Within r2SCAN on HSE06 geometries, C on O's site next to interstitial H in monoclinic ZrO2 in P21/c (charge 0, spin 1/2, on the O site with 3 Zr at a mean 2.09 Å, about C1 symmetry, nucleus: Zr with 6 O at 2.04 to 2.29 Å and 1 C at 2.33 Å, 2.33 Å from the atom with the most spin) (remark: this charge is never the stable one) is found to have a quadrupole interaction constant eQV_zz/h for zirconium-91 of -23.7 MHz and a net unpaired spin inside the atomic Voronoi polyhedron of 0.043 electrons.
Within PBEsol on HSE06 geometries, Sb replacing Hf (Sb_Hf) in HfZrO4 in No. 7 (polar orthorhombic phase, Hf and Zr in alternate (001) planes, charge -2, spin 1/2, about C1 symmetry, nucleus: Zr with 7 O at 2.13 to 2.35 Å, with the most spin) (remark: not checked against measurements; this charge is never the stable one; a lower, rearranged state exists; the sign means little, as η is near 1) is found to have a quadrupole interaction constant eQV_zz/h for zirconium-91 of -24.6 MHz.